Computed values

[ωB97X-D3(BJ)] gaseous Zr(NEtMe)2⁻, doublet, anion of: bis(ethylmethylamido)zirconium: Hirshfeld partial charge on zirconium = -0.20 e, Hirshfeld charge on each ethylmethylamido ligand = -0.40 e, Hirshfeld spin population on the Zr atom = 0.96, Hirshfeld spin population on each ethylmethylamido ligand = 0.02
[ωB97X-D3(BJ)] gaseous ZrCpCl2, name: dichloro(cyclopentadienyl)zirconium: Hirshfeld partial charge on zirconium = 0.46 e, net Hirshfeld charge on the C₅H₅ ligand = 0.03 e, per-atom Cl Hirshfeld charge = -0.24 e, Hirshfeld spin population on the Zr atom = 0.86, Hirshfeld spin population on the Cp ligand = 0.11, Hirshfeld spin population on each Cl atom = 0.01
[ωB97X-D3(BJ)] gaseous ZrCpMe3, name: (cyclopentadienyl)trimethylzirconium: Hirshfeld partial charge on zirconium = 0.63 e, net Hirshfeld charge on the C₅H₅ ligand = 0.01 e, Hirshfeld partial charge on each Me ligand = -0.21 e
[ωB97X-D3(BJ)] gaseous Zr(SiH3)4, name: tetrakis(silyl)zirconium: Hirshfeld partial charge on zirconium = 0.48 e, Hirshfeld charge on each silyl ligand = -0.12 e